Computed values

Calculations on an Al–Al defect pair (Al_Si–Al_Si) in diamond cubic elemental silicon (charge -1, spin 1/2, about D3d symmetry, nucleus: Si with 4 Si at 2.35 to 2.36 Å, 3.74 Å from the atom with the most spin, mean of 6 alike) with DD-PBE0 on HSE06 geometries (remark: the isotropic part lacks core polarization) yield an isotropic HFCC of ²⁹Si of -15.3 MHz and a ²⁹Si dipolar hyperfine coupling T (A∥ = a_iso + 2T) of -3.55 MHz.